DFT results

formula  symmetry  theory  largest atomic moment [μB]  magnetisation [T]  lead of parallel spins over the best other order [meV per magnetic atom]
BeCaGd2O5  I4/mcm  DFT-PBE  6.78  0.00  -6